Computed values

| Crystal | Symmetry | Case | Method | Remark | Result | experiment |
|---|---|---|---|---|---|---|
| Sc2RuIr | Fm-3m | (110) surface, 6.7 Å film | PBEsol | - | E_vac − EF 4.37 eV | - |
| IrLa8RuZn6 | Cmmm | - | BLYP | - | calculated VBM–CBM gap 0.00 eV | - |
| Hf4Al3 | Cmmm | neutral Hf vacancy (15-fold site), 28-atom cell, Al-rich | LAK | doubtful: it includes the strain energy of another functional's geometry | formation energy E_f 3.54 eV | - |
| Ba2BiNbO6 | C2/m | (010) surface, 9.0 Å thick layer | PBEsol | - | ionisation energy 4.33 eV | - |
| GeHf2 | I4/mcm | substitutional Bi on the Ge site (Bi_{Ge}), 1 out of 8 | rev-vdW-DF2 | - | N(E) within ~0.4 eV of EF 0.415 states/eV per atom | - |
| AlGaIn2Se4 | P1 | - | PBEsol | - | density 5.175 g/cm3; mean NN distance 2.568 Å; unit-cell edge length a 6.167 Å; cell parameter along the b axis 6.278 Å; length of lattice vector c 6.837 Å; avg. distance from Al to its 4 NNs 2.415 Å | - |
| C3Hf2NTi2 | R-3m | (11-20) surface, 7.9 Å thick layer | r²SCAN | - | specific surface energy 3.39 J m⁻² | - |
| AuPS2 | Pm | - | LDA | - | formation energy -0.15 eV atom⁻¹ | - |
| As4BGaIn2 | Pm | substitutional Se on the As site (Se_{As}) (site 7 of 8), 1 out of 16 | r²SCAN | doubtful | energy of substitution -0.07 eV | - |
| TaWGe | P-62m | (10-10) surface, 12.2 Å film | HSE06 | - | N(E) within ~0.2 eV of EF 0.398 states/eV per atom | - |
| BaMgSr2 | C2/m | substitutional Cd on the Mg site (Cd_{Mg}), 1 out of 8 | WC | doubtful: it includes the strain energy of another functional's geometry | energy of substitution -0.27 eV | - |
| Se2V | - | atomically thin sheet | optPBE-vdW | - | EA 5.53 eV | - |
| L12 CrPt3 | Pm-3m | substitutional Nb on the Cr site (Nb_{Cr}), 1 out of 8 | r²SCAN | - | N(E) within ~0.4 eV of EF 0.991 states/eV per atom; spin polarization around the Fermi energy 47.21 %; largest local magnetic moment (spin contribution) 3.303 μ_B | - |
| A15 Fe | - | (001) surface, 7.2 Å thick layer | HSE06 | - | E_vac − EF 3.64 eV | Fe (Im-3m): work function = 4.4 eV ((001) face, approximate value) |
| Zn3SSeTe | Imm2 | - | rVV10 | doubtful: it includes the strain energy of another functional's geometry | formation energy -0.63 eV atom⁻¹ | - |
| Mg3Pb5S8 | Amm2 | neutral S-site vacancy (V_{S}) (site 2 of 6), supercell size: 32 atoms, reference: pure elements | PET-OMAD-S (machine-learned potential) | - | formation energy E_f 2.76 eV | - |
| C2Cr3Si2Ti | P3m1 | - | PBEsol | - | N(E) within ~0.4 eV of EF 0.782 states/eV per atom; spin polarization around the Fermi energy 4.43 %; largest local magnetic moment (spin contribution) 0.458 μ_B | - |
| 1T-CoSe2 | - | - | r²SCAN | - | calculated VBM–CBM gap 0.00 eV | CoSe2 (phase not stated): band gap = 0 eV (a metal, no gap) |
| Co2LaY | Amm2 | - | optB86b-vdW | doubtful: it includes the strain energy of another functional's geometry | formation energy -0.13 eV atom⁻¹ | - |
| Sb6S4Te5 | C2/m | - | PET-MAD-S 1.6+D3(BJ) (machine-learned potential) | - | lowest optical phonon frequency at Γ (imaginary shown as negative) 17.08 cm-1 | - |
| C6NbTa4V | P3m1 | neutral Nb-site vacancy (v_{Nb}), periodic cell with 48 atoms | HSE06 | - | N(E) within ~0.4 eV of EF 0.245 states/eV per atom | - |
| Ag2Ba | P6/mmm | (11-20) surface, 9.6 Å thick layer | mBEEF | doubtful: it includes the strain energy of another functional's geometry | specific surface energy 0.56 J m⁻² | - |
| AgInY4 | P4/mmm | substitutional Pd on the Ag site (Pd_{Ag}), 1 out of 4 | r²SCAN | - | unit-cell edge length a 3.570 Å; length of lattice vector c 13.21 Å; average of the 8 shortest interatomic distances from the doping site 3.070 Å; relative change in volume per atom -0.573 % | - |
| In3Se4 | C2/m | - | r²SCAN | - | mean atomic volume 26.4 Å³ per atom | - |